At the hybrid DFT (HSE06) level, the F-Mg pair ($\mathrm{F_{i}}$–$\mathrm{Mg_{Si}}$) in alpha-quartz SiO$_{2}$ (charge -2, spin 1/2, about C1 symmetry, nucleus: Mg with 4 O at 1.89 to 2.19 Å and 1 F at 2.09 Å, part of the defect, 2.19 Å from the atom with the most spin) (remark: the isotropic part lacks core polarization) shows a ²⁵Mg isotropic hyperfine coupling constant of 1.28 MHz and an anisotropic ²⁵Mg hyperfine coupling constant b (A∥ = a + 2b) of -0.52 MHz.